First-principles data

Compound, Symmetry, Case, Method, Theoretical VBM–CBM gap [eV], measured
Ga4In2P3Sb3, P3m1, -, rMGGAC, 0.6, -
Be2PN3, Cmc21, under 2.5 GPa, AM05, 4.8, -
Al7AuSr2, P-4m2, -, HSE06, 0.0, -
AuYTe2, R-3m, -, EV93, 1.1, -
SiSe2, P-3m1, -, HISS+SOC, 1.3, SiSe2 (phase not stated): band gap 2.4 eV
W3Ti, P2/m, -, r²SCAN, 0.0, -
SnS, Pnma, +2.4% strain applied along the [001] axis, HSE06, 0.9, "unstrained SnS (Pnma): band gap 1.09 eV (300 K, indirect)"
YZrLi2, Fm-3m, -, HSE06, 0.0, -
Al2Co3Ge2, Immm, in the unit cell of Co3Ga2Ge2, PBEsol, 0.0, -
ScYP2, P4/mmm, -, HSE06, 0.0, -
Al3CoRh2Ti3, P-62m, -, HSE06, 0.0, -
In3GaAs3Sb, Pm, -1.5% uniaxial strain along [001], LDA, 0.0, -